beta-Si3N4 [P63/m], Os on Si's site, charge 0, atom: N with 2 Si at 1.71 to 1.73 Å and 1 Os at 1.86 Å, 1.9 Å from the defect; r2SCAN; Bader charge of N (ground state) -1.83 e; change in the Bader charge of N (from the perfect crystal) 0.48 e
hydroxylated α-cristobalite SiO2(101) (single silanols, 4.9 OH/nm²), N atom (in C4H11NSi; bonded to 2 C and Si; accepting an H bond from O) of the adsorbed product of the step O-SiMe2(NMe2)* + H → O-SiMe(NMe2)(CH2)* + H2 (earlier: SiMe2(NMe2)2 binds at O-H and loses NMe2 as HNMe2), surface concentration Γ = 0.61 nm⁻²; r2SCAN on r2SCAN+rVV10 geometries (remark: the product may have lower forms); Bader charge of N (ground state) -1.51 e; Bader charge of N (with the core hole, counting its charge) -1.32 e; adsorbate's gain of Bader electrons with the core hole (which overstates the charge transfer) 0.13